First-principles data

With r²SCAN on r²SCAN+rVV10 geometries, we obtain for a C atom (bonded to H and 2 N; C-N 1.33 Å) of intact adsorbed 1,2,4-triazole on dehydrated amorphous SiO2 surface exposing strained silicon atoms and bearing 1.4 free OH groups per square nanometer (adsorbed at an areal density of 0.69/nm²) (remark: one small patch, and a learned potential made the glass; the surface is metastable, as it has a lower form; less sure, as electrons probably drifted into a level that the hole pulls down) a final-state Bader charge of C, including the core-hole charge of -0.12 e and an adsorbate's uptake of Bader electrons in response to core ionisation (overstates the charge transfer) of 0.16.